Task: estimate the PBEsol ΔSCF on r2SCAN+rVV10 geometries result for a surface Ti atom (bonded to 2 O and 3 N, and to N of the adsorbate; 1.1 Å below the adsorbate-free surface's top heavy atom; one of 2 alike) beside intact adsorbed NO on O-terminated TiN(111) (1 ML of O on the sites of the next N layer, with H on one third of the O atoms) (areal coverage of 1.08 per square nanometer) (remark: its lab check passed, but had no case like this; an idealized termination; its calibration, in a metal, may not carry over; a bond of the surface opens).
Answer: Ti 2p3/2 binding energy (referenced to the Fermi level, calibrated to one measured line) 455.04 eV

Q: What does PBEsol ΔSCF on r2SCAN+rVV10 geometries give for a surface Ti atom (bonded to 8 Si, and to F of the adsorbate; level with the adsorbate-free surface's top heavy atom) beside intact adsorbed HF on bare C54-TiSi2(001) (coverage 0.64 per nm²) (remark: its lab check passed, but had no case like this; the thin slab distorts; the surface is metastable, as it has a lower form; its calibration, in a metal, may not carry over)?
A: The Ti 2p3/2 binding energy (referenced to the Fermi level, calibrated to one measured line) is 453.96 eV.